When the reaction C2H5* + H* → C2H6(g) (recombinative desorption) at two top atoms that face each other across a trough (Ga-C2H5 and P-H) on GaP(110), otherwise clean (cell area 1.25 nm²) is calculated with r²SCAN+rVV10, the zero-point correction to the activation barrier is -0.09 eV and the zero-point contribution to the reaction energy, products at infinite separation is 0.06 eV.

We ran r²SCAN molecular dynamics on one impact of a neutral 50 eV Ar atom on Si(100)-(2×1) with F-saturated dimers (1 F on each dimer Si) (polar angle 0°, aim offset 0.1 Å from the middle of the largest open gap between the top atoms, incoming line 1.89 Å from Si (1.2 Å below top) and 0.15 Å from Si (2.5 Å below top), 0 K substrate, depths below the host's highest atom, negative above it) (remark: one trajectory, not a mean) and found that its distance between the projectile and the closest atom at time 503.9 fs is 2.72 Å.

When a Zn atom (bonded to 4 O; to 3 O without the defect; 3.70 Å from the defect) at an O vacancy holding two H (charge +2; as one H on metal and a hydroxyl; the missing O was bonded to 2 In and 1 Zn; nearest metals Zn at 1.9 Å, In at 2.0 Å, In at 2.0 Å, In at 3.2 Å and Zn at 3.9 Å) in amorphous ternary oxide containing indium and zinc in a mole ratio of 1 to 2 is calculated with r²SCAN (remark: not checked against measurements; a learned potential made the glass; without the cell's charged background, about 0.2 eV higher per unit of positive charge; with the core hole its sign may differ), the initial-state Zn 1s core-level binding energy shift relative to the Zn average in the defect-free film is 0.49 eV and the Zn 1s binding energy shift in the initial-state approximation, relative to the same atom without the defect is -0.19 eV.

We ran HSE06 on r²SCAN geometries on an O atom (bonded to 3 In; 3.03 Å from the defect) at an O vacancy with one H 3.6 Å away (charge -1; as H on metal; the missing O was bonded to 3 In and 1 Zn; the metals nearest to the vacant site are In at 1.7 Å, In at 2.0 Å, In at 2.3 Å, In at 3.5 Å and In at 3.9 Å) in a-In–Ga–Zn–O with cation ratio In:Ga:Zn = 10:1:1 (remark: such values missed their lab check; a learned potential made the glass; it may ionize in a larger cell; metals trap two of the electrons, and in HSE06 such forms are almost never as stable as charge +1) and found that its oxygen-17 quadrupolar coupling C_Q is 2.97 MHz.

When an O atom (bonded to 2 In and 1 Ga; 2.32 Å from the defect) at interstitial H (charge +1; as a hydroxyl; nearest metals In at 2.4 Å, In at 2.4 Å, In at 3.0 Å, Ga at 3.1 Å and Ga at 3.1 Å) in amorphous ternary oxide containing indium and gallium in a mole ratio of 2 to 1 is calculated with r²SCAN (remark: such values missed their lab check; a learned potential made the glass), the oxygen-17 quadrupolar coupling C_Q is 5.12 MHz and the asymmetry parameter η of the electric field gradient tensor is 0.16.

We ran optB88-vdW on rev-vdW-DF2 geometries on an ordered monolayer of the thiol C12H23F3S (R-SH → RS* + ½ H2, R = 12,12,12-trifluorododecyl) on pristine Pt(111) (molecular coverage 4.28 nm⁻², 2 per periodic cell) (remark: this kind of calculation missed its lab check; such changes were mostly too negative; noisy by about 0.05 eV) and found that its work function change upon coating is -0.45 eV.

We ran HSE06 on the La_Zr–Al_Zr center in HfO4Zr [No. 7] (polar orthorhombic phase, Hf and Zr in alternate (001) planes, charge -1, spin 1/2, about C1 symmetry, nucleus: Hf with 7 O at 2.05 to 2.21 Å, 2.21 Å from the atom with the most spin) (remark: this charge is never the stable one; the isotropic part lacks core polarization) and found that its isotropic hyperfine coupling constant of ¹⁷⁷Hf is -23.3 MHz and its axial part (A∥ − A_iso)/2 of the ¹⁷⁷Hf hyperfine tensor is -0.68 MHz.

When LaCu2Si2 [I4/mmm] is calculated with PBEsol + Boltzmann transport (remark: the same calculation in r2SCAN missed its lab check), the ρph along the a axis at 373 K is 15.7 μΩ cm, the c-axis phonon-limited resistivity at 373 K is 15.0 μΩ cm and the phonon-limited electrical resistivity at 373 K, averaged over directions is 15.4 μΩ cm.

We ran HSE06 on r²SCAN geometries on an O atom (bonded to 3 In; 3.48 Å from the defect) at interstitial H (charge +1; as a hydroxyl; nearest metals In at 2.6 Å, In at 2.7 Å, In at 2.8 Å, Zn at 3.0 Å and In at 3.1 Å) in amorphous ternary oxide containing indium and zinc in a mole ratio of 1 to 1 (remark: such values missed their lab check; a learned potential made the glass) and found that its oxygen-17 quadrupolar coupling C_Q is 2.57 MHz.

When aqueous H2O2 oxidation, with HCl participating, of the Si–Ge bond in a cluster mimicking SiGe (SiH(OH)2-GeH3) (3 additional explicit water molecules, 1 M preassociated etchant, stepwise oxidation) is calculated with B3LYP-D4/C-PCM (remark: this method missed its lab check; ωB97M-V's barriers for Ge and SiGe are far above those from measured etch rates), the Gibbs free energy rise ΔG (25 °C, between the two barrier-defining points of ωB97M-V) is 66.5 kJ/mol.

When an In atom (bonded to 6 O; 2.60 Å from the defect) at interstitial H (charge +1; as a hydroxyl; nearest metals In at 2.4 Å, In at 2.6 Å, Ga at 3.0 Å, In at 3.1 Å and In at 3.3 Å) in a-In–Ga–Zn–O with cation ratio In:Ga:Zn = 3:2:1 is calculated with r²SCAN (remark: not checked against measurements; a learned potential made the glass; without the cell's charged background, about 0.2 eV higher per unit of positive charge; with the core hole its sign may differ), the initial-state In 1s core-level binding energy shift relative to the In average in the defect-free film is 0.05 eV and the In 1s binding energy shift in the initial-state approximation, relative to the same atom without the defect is -0.05 eV.

We ran optB86b-vdW on r²SCAN geometries on Ir migration by the vacancy mechanism in TiB2 [P6/mmm] (on Ti's site, paired with a vacancy of Ti, rich limits set by the pure elements or spontaneous vacancies, ignoring other compounds) (remark: the same calculation in r2SCAN missed its lab check; may not be converged with the cell's size; diffusion in real samples may be far faster) and found that its diffusion activation energy at the equilibrium vacancy concentration under Ti-rich conditions is 9.94 eV and its diffusion activation energy at the equilibrium vacancy concentration under B-rich conditions is 6.65 eV.

When oxygen vacancy near the Al2SiO5/GaN(0001) interface (2.6 Å from the Ga-face GaN (0001) interface (interface 1) into the amorphous Al2SiO5, bonded to 2 Si, EF at the GaN VBM, O2-molecule reservoir) is calculated with r²SCAN (remark: one site in one model; a nearby site is lower; a lower state of another sort isn't counted; not checked against measurements), the formation energy, charge state 0 is 5.65 eV.

When a single Zn adatom at a close-packed step of V(110) is calculated with transition-state theory on RPBE with PBEsol's prefactor (remark: the same calculation in r2SCAN+rVV10 missed its lab check on barriers; the program warned about an electronic state), the Γ_edge per path for hops along the step foot at 25 °C is 7.2e+09 s⁻¹, the Γ_edge per path for hops along the step foot at 100 °C is 2.3e+10 s⁻¹ and the Γ_edge per path for hops along the step foot at 250 °C is 8.4e+10 s⁻¹.

We ran PBEsol on interstitial N in wurtzite BeO [P63mc] (charge -1) and found that its distance between N and its nearest O neighbour is 1.41 Å, its bond-stretching force constant k between N and its nearest O neighbor is 33.5 eV/Å², its N–Be distance to the 2 nearest Be neighbors is 1.58 Å, its force constant k of the N–Be stretch (2 nearest Be atoms) is 15.5 eV/Å², its N–Be distance (3rd nearest Be atom) is 1.69 Å and its spring constant for stretching between nitrogen and the 3rd closest beryllium atom is 7.3 eV/Å².

We ran PBEsol on r²SCAN geometries on Ir_Nb in tetragonal Al3Nb [No. 139] (element-rich limits at μi = μi(pure element) or where a vacancy formation energy reaches zero, other compounds neglected) (remark: not checked against measurements) and found that its solution energy of Ir under Nb-rich conditions, relative to bulk Ir is 0.54 eV and its solution energy of Ir under Al-rich conditions, relative to bulk Ir is -1.16 eV.

When substitutional C on the Si site near the SiO2/4H-SiC(11-20) interface (2.1 Å from interface 2 in a-SiO2, coordinated by 4 O) is calculated with HSE06 (remark: one site in one model), the total spin magnetization in charge state +2 is 0.00 Bohr magnetons, the length of the shortest bond formed by the C atom, with O, charge state +2 is 1.270 Å and the IAO atomic charge of C for the defect in charge state +2 is 0.83 e.

When an isolated Zn adatom at the A step of stepped Al(111) (square microfacet) is calculated with transition-state theory on r²SCAN+rVV10 (remark: this method missed its lab check on barriers), the Γ_edge per path for hops along the step foot at 25 °C is 1.1e+06 s⁻¹, the Γ_edge per path for hops along the step foot at 100 °C is 2.2e+07 s⁻¹, the Γ_edge per path for hops along the step foot at 250 °C is 7.1e+08 s⁻¹ and the Γ_edge per path for hops along the step foot at 400 °C is 4.8e+09 s⁻¹.

We ran PBEsol ΔSCF on r²SCAN+rVV10 geometries on a B atom (bonded to 3 F, and to N of the surface) of intact adsorbed BF3 on pristine AlN(10-10) (surface concentration Γ = 1.08 nm⁻²) (remark: not checked against measurements; at best metastable, as a reacted form is lower; a bond of the surface opens) and found that its B 1s binding energy shift relative to B bonded to 3 F in gas-phase BF3 is -3.60 eV.

We ran binary-encounter-Bethe (BEB) theory on G0W0 levels//ωB97X-D3(BJ) on gaseous SnCl(OMe) (name: chloro(methoxo)tin) (remark: not checked against measurements) and found that its electron-impact ionization rate constant (Maxwellian EEDF, Te = 2 eV) is 3.5e-16 m³/s, its electron-impact ionization rate constant (Maxwellian EEDF, Te = 3 eV) is 2.9e-15 m³/s, its electron-impact ionization rate constant (Maxwellian EEDF, Te = 5 eV) is 1.9e-14 m³/s and its electron-impact ionization rate constant (Maxwellian EEDF, Te = 10 eV) is 9.4e-14 m³/s.

When the N_O–C_N center in orthorhombic N2OSi2 [No. 36] (charge +1, spin 1/2, about C1 symmetry, nucleus: Si with 1 O at 1.64 Å, 2 N at 1.70 to 1.71 Å and 1 C at 2.02 Å, 3.15 Å from the atom with the most spin) is calculated with r²SCAN on HSE06 geometries, the site spin magnetisation (Voronoi-cell integration) is 0.053 electrons.

We ran HSE06-D3(BJ)//r²SCAN+rVV10 on the reaction NH3 → NH2* + H* (dissociative adsorption) on bare TiO2(101) in the anatase structure (cell area 1.16 nm²) (remark: not checked against measurements) and found that its initial-state adsorption energy ΔE_ads (negative if energetically favourable) is -1.26 eV, its ΔE from reactants at infinite separation to product is 0.01 eV and its ΔE_rxn relative to the separated reactants, best site found is -0.12 eV.

When a short-circuited TiN(111)/Hf0.5Zr0.5O2(001)/TiN(111) capacitor with a polar Pca2_1 film and Ti-terminated electrodes (8 cation planes thick, ordered alloy, rock-salt TiN strained to fit the film, abrupt single-domain model, polarization counted from cubic fluorite, with Y in place of all the outermost cations and 1/2 O removed for each outermost cation at its top interface, polarized toward the top interface) is calculated with PBEsol with a finer k-mesh on r²SCAN+rVV10 geometries (remark: the same calculation in HSE06 missed its lab check), the electron barrier Φe at the interface with negative bound polarization charge is 0.67 eV, the n-type Schottky barrier with polarisation pointing towards the interface is 0.44 eV, the hole barrier height for polarization directed away from the interface is 3.35 eV and the p-type SBH (polarization into the interface) is 3.58 eV.

We ran r²SCAN on the V_O–Ga_Al center in θ-Al2O3 [No. 12] (charge-state-specific ground-state geometry) (remark: not checked against measurements) and found that its minimum principal component of the elastic dipole tensor for q = 0 (positive = expansive) is -6.0 eV, its middle principal value of the elastic dipole tensor Pij at q = 0 (positive = expands the crystal) is 1.5 eV and its largest eigenvalue of the defect force-dipole tensor at charge 0 (positive when the defect expands the lattice) is 2.8 eV.